We ran Boltzmann equation in PET-MAD, on a structure that the potential relaxed and DFT didn't on Ag₂CdSiSe₄ (Pmn2₁) (temperature: 300) and found that its phonon ⟨Γ/ω⟩ at room temperature (MLIP, BTE) is 8.51 %.
When Tl2SiTe4 (P21/c) (temperature: 300) is calculated with Boltzmann equation in PET-OMAD, on a structure that the potential relaxed and DFT didn't, the phonon ⟨Γ/ω⟩ at room temperature (MLIP, BTE) is 8.26 %.
We ran Boltzmann equation in PET-MAD, on a structure that the potential relaxed and DFT didn't on cesium metavanadate (CsVO₃) (Pbcm) (temperature: 300) and found that its phonon ⟨Γ/ω⟩ at room temperature (MLIP, BTE) is 10.82 %.
When SrCaCo₂N₂ (strontium calcium cobalt nitride) (Pmmm) (temperature: 300) is calculated with Boltzmann equation in PET-OMat, on a structure that the potential relaxed and DFT didn't, the phonon ⟨Γ/ω⟩ at room temperature (MLIP, BTE) is 0.97 %, the proportion of lattice thermal conductivity due to interband phonon tunnelling at room temperature (Boltzmann transport, machine-learned interatomic potential) is 0.60 %, the 4ph share of the total scattering rate of heat-carrying phonons at room temperature (phonon BTE with an ML potential) is 12.0 % and the phonon mean-free-path at a normalised accumulated thermal conductivity of 0.5 at room temperature (Peierls–Boltzmann equation, ML interatomic potential) is 38.7 nm.
We ran Boltzmann equation in PET-MAD, on a structure that the potential relaxed and DFT didn't on Lu₃MgAs₃Te (I4̄3m) (temperature: 300) and found that its phonon ⟨Γ/ω⟩ at room temperature (MLIP, BTE) is 1.16 %, its proportion of lattice thermal conductivity due to interband phonon tunnelling at room temperature (Boltzmann transport, machine-learned interatomic potential) is 5.50 % and its 4ph share of the total scattering rate of heat-carrying phonons at room temperature (phonon BTE with an ML potential) is 4.2 %.
When HgBe₃Br₈ (mercury beryllium bromide) (Cc) (temperature: 300) is calculated with Boltzmann equation in PET-MAD, on a structure that the potential relaxed and DFT didn't, the phonon ⟨Γ/ω⟩ at room temperature (MLIP, BTE) is 10.60 %.
We ran Boltzmann equation in PET-OMat, on a structure that the potential relaxed and DFT didn't on Sr₃Mg₃Mn₂Pt₄O₁₈ (C2/m) (temperature: 300) and found that its phonon ⟨Γ/ω⟩ at room temperature (MLIP, BTE) is 1.24 %, its proportion of lattice thermal conductivity due to interband phonon tunnelling at room temperature (Boltzmann transport, machine-learned interatomic potential) is 5.17 %, its 4ph share of the total scattering rate of heat-carrying phonons at room temperature (phonon BTE with an ML potential) is 5.7 % and its phonon mean-free-path at a normalised accumulated thermal conductivity of 0.5 at room temperature (Peierls–Boltzmann equation, ML interatomic potential) is 21.2 nm.
We ran Boltzmann equation in PET-OMat, on a structure that the potential relaxed and DFT didn't on CuPdO2 (Pmna) (temperature: 300) and found that its phonon ⟨Γ/ω⟩ at room temperature (MLIP, BTE) is 0.87 %, its proportion of lattice thermal conductivity due to interband phonon tunnelling at room temperature (Boltzmann transport, machine-learned interatomic potential) is 0.43 %, its 4ph share of the total scattering rate of heat-carrying phonons at room temperature (phonon BTE with an ML potential) is 9.9 % and its phonon mean-free-path at a normalised accumulated thermal conductivity of 0.5 at room temperature (Peierls–Boltzmann equation, ML interatomic potential) is 114.4 nm.
When Ag₂BaSiTe₄ (I4̄2m) (temperature: 300) is calculated with Boltzmann equation in PET-MAD, on a structure that the potential relaxed and DFT didn't, the phonon ⟨Γ/ω⟩ at room temperature (MLIP, BTE) is 8.60 %.
When Cs4MgBi2 (Immm) (temperature: 300) is calculated with Boltzmann equation in PET-MAD, on a structure that the potential relaxed and DFT didn't, the phonon ⟨Γ/ω⟩ at room temperature (MLIP, BTE) is 13.32 %.
When Tl2BaZn2Si2Te8 (P222) (temperature: 300) is calculated with Boltzmann equation in PET-MAD, on a structure that the potential relaxed and DFT didn't, the phonon ⟨Γ/ω⟩ at room temperature (MLIP, BTE) is 10.13 %.
We ran Boltzmann equation in PET-OMat, on a structure that the potential relaxed and DFT didn't on langasite Ba₃Fe₃TaSi₂O₁₄ (temperature: 300) and found that its phonon ⟨Γ/ω⟩ at room temperature (MLIP, BTE) is 3.67 %, its proportion of lattice thermal conductivity due to interband phonon tunnelling at room temperature (Boltzmann transport, machine-learned interatomic potential) is 25.72 %, its 4ph share of the total scattering rate of heat-carrying phonons at room temperature (phonon BTE with an ML potential) is 6.9 % and its phonon mean-free-path at a normalised accumulated thermal conductivity of 0.5 at room temperature (Peierls–Boltzmann equation, ML interatomic potential) is 18.3 nm.
We ran Boltzmann equation in PET-MAD, on a structure that the potential relaxed and DFT didn't on Cs2MgSnTe4 (C2/c) (temperature: 300) and found that its phonon ⟨Γ/ω⟩ at room temperature (MLIP, BTE) is 9.01 %.
We ran Boltzmann equation in PET-MAD, on a structure that the potential relaxed and DFT didn't on Tl₃SbS₃ (P2₁3) (temperature: 300) and found that its phonon ⟨Γ/ω⟩ at room temperature (MLIP, BTE) is 8.80 %.
We ran Boltzmann equation in PET-MAD, on a structure that the potential relaxed and DFT didn't on CsKPb₂O₃ (cesium potassium lead oxide) (P2₁3) (temperature: 300) and found that its phonon ⟨Γ/ω⟩ at room temperature (MLIP, BTE) is 21.72 %.
When thallium metavanadate (TlVO₃) (Pbcm) (temperature: 300) is calculated with Boltzmann equation in PET-MAD, on a structure that the potential relaxed and DFT didn't, the phonon ⟨Γ/ω⟩ at room temperature (MLIP, BTE) is 21.90 %.
When Zn₂GeCl₆ (Pna2₁) (temperature: 300) is calculated with Boltzmann equation in PET-MAD, on a structure that the potential relaxed and DFT didn't, the phonon ⟨Γ/ω⟩ at room temperature (MLIP, BTE) is 12.28 %.
We ran Boltzmann equation in PET-OMat, on a structure that the potential relaxed and DFT didn't on Lu₂CrSbO₇ (C2/c) (temperature: 300) and found that its phonon ⟨Γ/ω⟩ at room temperature (MLIP, BTE) is 3.27 %, its 4ph share of the total scattering rate of heat-carrying phonons at room temperature (phonon BTE with an ML potential) is 9.2 % and its phonon mean-free-path at a normalised accumulated thermal conductivity of 0.5 at room temperature (Peierls–Boltzmann equation, ML interatomic potential) is 66.5 nm.
When Cs₂WO₃S (Pnma) (temperature: 300) is calculated with Boltzmann equation in PET-MAD, on a structure that the potential relaxed and DFT didn't, the phonon ⟨Γ/ω⟩ at room temperature (MLIP, BTE) is 23.91 %.
We ran Boltzmann equation in PET-OMat, on a structure that the potential relaxed and DFT didn't on BaCr₂VO₆ (barium chromium vanadium oxide) (Cmc2₁) (temperature: 300) and found that its phonon ⟨Γ/ω⟩ at room temperature (MLIP, BTE) is 1.62 %, its proportion of lattice thermal conductivity due to interband phonon tunnelling at room temperature (Boltzmann transport, machine-learned interatomic potential) is 7.97 %, its 4ph share of the total scattering rate of heat-carrying phonons at room temperature (phonon BTE with an ML potential) is 5.6 % and its phonon mean-free-path at a normalised accumulated thermal conductivity of 0.5 at room temperature (Peierls–Boltzmann equation, ML interatomic potential) is 10.4 nm.
We ran Boltzmann equation in PET-OMat, on a structure that the potential relaxed and DFT didn't on lithium vanadium oxyfluoride (Li₂VO₂F) (P3̄m1) (temperature: 300) and found that its phonon ⟨Γ/ω⟩ at room temperature (MLIP, BTE) is 8.21 %.
We ran Boltzmann equation in PET-OMat, on a structure that the potential relaxed and DFT didn't on Sr₃Ir₂O₈ (strontium iridium oxide) (P6̄) (temperature: 300) and found that its phonon ⟨Γ/ω⟩ at room temperature (MLIP, BTE) is 1.56 %, its proportion of lattice thermal conductivity due to interband phonon tunnelling at room temperature (Boltzmann transport, machine-learned interatomic potential) is 7.48 %, its 4ph share of the total scattering rate of heat-carrying phonons at room temperature (phonon BTE with an ML potential) is 4.7 % and its phonon mean-free-path at a normalised accumulated thermal conductivity of 0.5 at room temperature (Peierls–Boltzmann equation, ML interatomic potential) is 23.0 nm.
When gadolinium aluminate perovskite (Pnma) (temperature: 300) is calculated with Boltzmann equation in PET-OMat, on a structure that the potential relaxed and DFT didn't, the phonon ⟨Γ/ω⟩ at room temperature (MLIP, BTE) is 1.94 %, the proportion of lattice thermal conductivity due to interband phonon tunnelling at room temperature (Boltzmann transport, machine-learned interatomic potential) is 7.53 %, the 4ph share of the total scattering rate of heat-carrying phonons at room temperature (phonon BTE with an ML potential) is 4.4 % and the phonon mean-free-path at a normalised accumulated thermal conductivity of 0.5 at room temperature (Peierls–Boltzmann equation, ML interatomic potential) is 56.6 nm.
When sodium metavanadate (NaVO₃) (C2/c) (temperature: 300) is calculated with Boltzmann equation in PET-MAD, on a structure that the potential relaxed and DFT didn't, the phonon ⟨Γ/ω⟩ at room temperature (MLIP, BTE) is 8.10 %.